alpha-quartz SiO2, Sn_Si–Na_i, in its lowest form at each charge
functional: r²SCAN
remark: the supercell may bias an open shell's anisotropy; depends on the cell's size; not checked against measurements
strain derivative of the formation energy in charge state 0 under tensile biaxial strain in the (001) plane: -153 meV/%
strain derivative of the defect formation energy for uniaxial stress along [100] (tensile strain positive), charge state 0, minimum over defect orientations: -112 meV/%
dE_f/dε for uniaxial stress ∥ [100] (ε > 0 in tension, q = 0, max. over orientations): -30 meV/%

hexagonal La2O3 in P-3m1, Hf on La's site next to Zr on La's site, in its lowest form at each charge
functional: DD-r2SCAN
remark: the supercell may bias an open shell's anisotropy; not checked against measurements
strain derivative of the defect formation energy, dE_f/dε, for biaxial tension in the (001) plane, q = -1, EF at the VBM: 181 meV/%
dE_f/dε for uniaxial stress ∥ [100] (ε > 0 in tension, q = -1, EF = E_VBM, min. over orientations): -63 meV/%
upper limit over orientations of the formation energy vs. tensile strain slope, uniaxial stress along [100], charge -1, Fermi energy at the valence band edge: 84 meV/%

HfO2 in Pca21, La on Hf's site next to a vacancy of O, in its lowest form at each charge
functional: HSE
remark: the supercell may bias an open shell's anisotropy; not checked against measurements
strain derivative of the formation energy in charge state 0 under tensile biaxial strain in the (001) plane: -151 meV/%
∂E_form/∂ε for [100] uniaxial loading with free lateral relaxation, tensile strain positive, charge 0: -52 meV/%

alpha-Al2O3 in R-3c, Ca on Al's site next to interstitial Cu, in its lowest form at each charge
functional: HSE
remark: the supercell may bias an open shell's anisotropy; not checked against measurements
strain derivative of the defect formation energy, dE_f/dε, for biaxial tension in the (001) plane, q = +2, EF at the VBM: -350 meV/%
dE_f/dε for uniaxial stress ∥ [100] (ε > 0 in tension, q = +2, EF = E_VBM, min. over orientations): -137 meV/%
upper limit over orientations of the formation energy vs. tensile strain slope, uniaxial stress along [100], charge +2, Fermi energy at the valence band edge: -113 meV/%

monoclinic Ga2O3, Fe_Ga–Zr_Ga, in its lowest form at each charge
functional: DD-r2SCAN
remark: the supercell may bias an open shell's anisotropy; not checked against measurements
strain derivative of the formation energy in charge state 0 under tensile biaxial strain in the (001) plane: -206 meV/%
∂E_form/∂ε for [100] uniaxial loading with free lateral relaxation, tensile strain positive, charge 0: -48 meV/%